Simulation summary

r²SCAN+D3(BJ)-ATM+SOC gives P_{S} in molybdenite (MoS2) (space group P6_3/mmc, no. 194) ((0001)-oriented, in-plane biaxial strain of +0.75%, 1 of 16 sites doped) a substitution energy of 1.88 eV.
PBEsol gives intermetallic ScAg2 (001) (space group I4/mmm, no. 139) (13.5 Å slab) a density of states within about 0.2 eV of the Fermi energy of 0.788 states/eV per atom.
PBE+D3(BJ) predicts that chalcopyrite AgGaS2 (110) (10.0 Å slab) has a calculated bandgap energy of 1.90 eV. In the lab, bulk AgGaS2 (chalcopyrite, I-42d) shows a band gap of 2.63 eV (direct).
HSE06@PBE gives the (010) surface of HfMoO5 (space group Cm) (5.7 Å film) (remark: doubtful: the cells may differ in a second way, such as a distortion that only some of them made, so their differences needn't come from the stated change) a calculated bandgap energy of 4.12 eV.